First-principles data

DFT-r2SCAN run on Sc3Sb2Se (Immm) finished: Im ε_inter at ħω = 0.5 eV = 6.9, Im ε_inter at ħω = 0.75 eV = 4.9, Im ε_inter at ħω = 1 eV = 6.7, Im ε_inter at ħω = 1.25 eV = 8.2, Im ε_inter at ħω = 1.5 eV = 9.3, Im ε_inter at ħω = 2 eV = 11
DFT-r2SCAN run on NaBa2ReN4 (P21/m) finished: bulk modulus K = 59 GPa